DFT results

We ran r2SCAN on Ba2Cl6RbTl [R3] and found that its formation energy is -2.4 eV per atom.
We ran r2SCAN on AuCa2O6Y [Fm-3m] and found that its density is 5.617 g/cm³, its mean distance to the nearest neighbour is 2.156 Å, its lattice constant a is 8.175 Å and its mean distance from the Ca site to its 12 nearest neighbours is 2.892 Å.
When NiRhZr6 [Pm-3] is calculated with HSE06, the theoretical band gap is 0.0 eV.
We ran r2SCAN on AsBr3CdCl3Rb [P1] and found that its elastic Debye temperature is 133.8 K.